When interstitial Sb in Co10GaB3 (space group Fm-3m) is calculated with r2SCAN meta-GGA, the difference in total cell magnetic moment (with minus without one interstitial Sb atom) is -1.57 μ_B.

When VLi₂O₃ (space group Cmcm) is calculated with r2SCAN+U, the mean atomic volume is 10.0 Å³/atom.

We ran band alignment in G0W0 (on r2SCAN's bands) on the (100) surface of Sc4C3 (space group I-43d) (atoms: as cut) and found that its G0W0 ionization potential is 4.18 eV and its E_vac − E_CBM (G_0W_0) is 3.19 eV.

When Cd(SH)Br (space group P63mc) is calculated with HSE06 hybrid DFT, the calculated E_gap is 3.64 eV.

When Sr2ScSbO6 (space group P21/c) is calculated with HSE06 hybrid DFT (remark: without LO-TO splitting), the ω_max(Γ) is 789 cm^-1.

We ran r2SCANh on Y8Ti4Sn3GeO28 (space group P2/m) and found that its calculated band gap in the presence of spin-orbit coupling is 4.32 eV, its density ρ is 5.63 g/cc and its formation energy with respect to competing phases is 8 meV per atom.

We ran r2SCAN meta-GGA on the (411) surface plane of Ca₃NCl₃ (space group I4₁32) and found that its surface formation energy is 0.44 J m⁻².

We ran r2SCAN fit to orders on Mn₈NbHf₃ (space group P3m1) (transition: Néel) and found that its Curie–Weiss temperature ΘCW from exchange parameters fitted to magnetic orderings is -823 K.

We ran RPBE on the (10-10) surface plane of Ga₃Ti₅Mg (space group P6₃/mcm) and found that its H adsorption energy (RPBE) is -1.15 eV, its RPBE-calculated adsorption energy E_ads for OH is -2.34 eV and its relative adsorption energy Ead(H) − Ead(OH) at the RPBE level is 1.19 eV.

We ran r2SCAN meta-GGA on the neutral point defect V_Al in AlInO₃ (space group P6₃/mmc) (Al-rich conditions) and found that its E_form is 12.00 eV.

When the (10-12) surface plane of Ti₂CrO₆ (space group P-31m) is calculated with GGA-PBEsol, the vacuum work function is 5.82 eV.

We ran r2SCAN+rVV10 on Sn₃MgBa₃ (space group C2/m) and found that its magnetic moment per atom is 0.00 Bohr magnetons per atom.

When the point defect Coᵢ in A-type Dy₂O₃ is calculated with r2SCAN, against HSE06's band edges (remark: 4f levels left out), the EC − ED is 0.70 eV, the acceptor ionisation energy (EA − EV) is 5.39 eV and the deepest defect transition level, from the nearer of the VBM and CBM is 2.25 eV.

We ran HSE06 hybrid DFT on AlHg₂CuSe₄ (space group I-4) and found that its calculated E_gap is 0.88 eV.

When Cr₃N₂ (space group R-3c) is calculated with r2SCAN meta-GGA, the formation energy is -0.46 eV/atom.

We ran r2SCANh on Al₈Ga₇BiAg₁₆S₃₂ (space group I-4) and found that its mean atomic volume is 21.7 Å³/atom.

When MoV₇Sr₃₂N₃₂ (space group P1) is calculated with r2SCAN meta-GGA, the bulk modulus is 69 GPa.

We ran the study of a defect (r2SCAN, against HSE06's band edges) on the point defect Ni_Ge in alpha-Ga₄GeO₈ (space group C2/m) and found that its mid-gap defect formation energy in the most favourable chemical-potential limit is 1.70 eV.

We ran HSE06 with spin-orbit coupling on Bi₂Au₂Cs (space group P2₁/m) and found that its spin–orbit lowering of the HSE06 gap Eg is 0.00 eV.

We ran r2SCAN+U ΔSCF, scaled to measurement on Al₂Ca₃O₆ (space group R-3) (remark: in a strongly distorted host) and found that its estimated lowest 4f→5d absorption energy of Ce³⁺ is 2.96 eV.

We ran vdW-DF3-opt2 on SiTe (space group R3m) and found that its magnetic moment per atom is 0.00 Bohr magnetons per atom.

When Co₁₂Sc₂Ge₇ (space group P-6) is calculated with r2SCAN meta-GGA, the maximum local magnetic moment is 1.52 μ_B, the spontaneous magnetization is 0.00 T, the magnitude of the spin polarisation P at the Fermi energy is 0.00 % and the lowest energy among non-FM spin configurations, referenced to FM is -14 meV per magnetic atom.

We ran r2SCAN meta-GGA on the (010) surface plane of Au₂Pd₃Mg₃ (space group Pmmm) and found that its surface formation energy is 1.32 J m⁻².

We ran the study of adsorption in HSE06 (starting from r2SCAN's structures) on the (13-1) surface of Ta3Al2Si4 (space group C2) (remark: on one of two sides that nearly tie) and found that its hybrid-DFT (HSE06) adsorption energy for *H is -0.687 eV.

We ran GGA-PBEsol on the (21-30) surface of Zr6AlTe2 (space group P-62m) and found that its surface formation energy is 1.48 J m⁻².

We ran the study of adsorption in HSE06+D4 (starting from r2SCAN's structures) on the (02-21) surface of Hf2V3Co (space group R-3m) and found that its HSE06-D4 Ead of O is -3.55 eV.

We ran an optimally tuned hybrid with spin-orbit coupling on InCdAgS₃ (space group Cm) and found that its calculated E_gap is 1.61 eV.

When the (112) surface of LiYF4 (space group I41/a) is calculated with r2SCAN meta-GGA, the E_vac − E_VBM is 8.89 eV.

When the (01-12) surface of NaNbO3 (space group R3c) is calculated with r2SCAN+rVV10, the surface formation energy is 1.06 J m⁻².

When VCo (space group Pm-3m) is calculated with r2SCAN meta-GGA, the elastic modulus (E) is 269 GPa.

When CdBa₂ (space group I4/mmm) is calculated with r2SCAN+rVV10, the magnetic moment per atom is 0.00 Bohr magnetons per atom.

We ran r2SCAN+rVV10 on SnInCuS₄ (space group I-4) and found that its mean atomic volume is 23.1 Å³/atom.